Within DFT-PBEsol, Pb8Si7C in R3m, no. 160 is found to have a compression modulus of 49 GPa.

Within MACE-MPA-0 (machine-learned potential), SrPb5Te6 in C2/m, no. 12 is found to have a compression modulus of 37 GPa.

Within DFT-PBEsol, PtAg2Cu in Cmmm is found to have a compression modulus of 166 GPa.

CdCo2O3 in P3m1, no. 156 was studied in DFT-HSE06 (remark: not the ground state), where its compression modulus equals 127 GPa.

Within DFT-PBEsol, KVF2Cl2 in P4/mmm, no. 123 is found to have a compression modulus of 54 GPa.

BeMg3Te3S in Cm, no. 8 was studied in DFT-PBEsol, where its compression modulus equals 46 GPa.

WMoIrPt in Pmmm, no. 47 was studied in PET-OMAD-S (machine-learned potential), where its compression modulus equals 308 GPa.

Within PET-OMat-S (machine-learned potential), Co3Ir3Ni2Si4 in I-42m, no. 121 is found to have a compression modulus of 193 GPa.

CaIn2Te4 in Cccm, no. 66 was studied in PET-OMAD-S (machine-learned potential), where its compression modulus equals 27 GPa.

Re3SnGe2 in P6/mmm was studied in DFT-PBEsol, where its compression modulus equals 198 GPa.

MgYSn2 in P4/mmm, no. 123 was studied in HSEsol, where its compression modulus equals 64 GPa.

ZrNiCuSi2 in I-4m2, no. 119 was studied in SevenNet-l3i5 (machine-learned potential), where its compression modulus equals 161 GPa.

CaZrP2O8 in C2/m, no. 12 was studied in DFT-PBEsol, where its compression modulus equals 67 GPa.

MnZnSn2O6 in R3, no. 146 was studied in rigid-ion Morse (force field), where its compression modulus equals 139 GPa.

Zr5SiN8 in R-3m, no. 166 was studied in DFT-PBEsol, where its compression modulus equals 213 GPa.

Within PET-OMAD-S (machine-learned potential), BaMg2As2 in I4/mmm, no. 139 is found to have a compression modulus of 41 GPa.

Within DFT-HSE06, Ba2FeAuN in P4/mmm, no. 123 is found to have a compression modulus of 51 GPa.

Ti8FeRuPd2 in I4/mmm, no. 139 was studied in MACE-MPA-0 (machine-learned potential), where its compression modulus equals 166 GPa.

Within DFT-HSE06, Ta8Co2SiGe in P422, no. 89 is found to have a compression modulus of 234 GPa.

Mn2FeGa in P4/mmm, no. 123 was studied in DFT-r2SCAN (remark: doubtful: it relaxed to a cell whose proportions differ from the given one's by over 8%), where its compression modulus equals 128 GPa.

Within PET-OMAD-S (machine-learned potential), SrIrCuZn in R3m, no. 160 is found to have a compression modulus of 69 GPa.

Within DFT-PBEsol, Rh2Ni2Mg3In in Fmmm is found to have a compression modulus of 128 GPa.

YNi3Zn2 in Cmmm, no. 65 was studied in PET-OMat-S (machine-learned potential), where its compression modulus equals 122 GPa.

Within PET-OMat-S (machine-learned potential), Y2ZnPt3 in R-3m, no. 166 is found to have a compression modulus of 134 GPa.